Simulation summary

* (121) CdAsP surface (No. 24): r²SCAN E_surf 0.59 J/m²
* TaW3Cu (No. 129): revTPSS heat of formation 0.02 eV per atom
* Ti5InGaC3 (No. 160): PBEsol mean atomic volume 13.2 Å³/atom
* Pb2ZrTiO6 (No. 160): r2SCANh (remark: without LO-TO splitting) highest-frequency Γ mode without LO–TO splitting 817 cm⁻¹
* BaCu2SnTe4 (No. 152): r2SCAN+rVV10 net magnetization 0.00 μB per atom
* Cu4Co3AlO8 (P2/m): Meep, on r2SCAN+U with the gap of HSE06 wire-grid polarizer extinction ratio at 248 nm 49.3 dB, WGP transmittance at 248 nm 41 %
* Li6Os8Rh7 (No. 164): r²SCAN ρ_calc 13.15 g/cm^3, formation energy with respect to competing phases 30 meV per atom, atomisation energy per atom 5.43 eV per atom, total density of states (TDOS) at EF 0.59 per eV per atom
* Ta7Ir6B8 (No. 175): Meep, on r2SCAN contrast for dense lines and spaces on the mask 94.8 %, mask-induced best-focus difference between two pitches 6.1 nm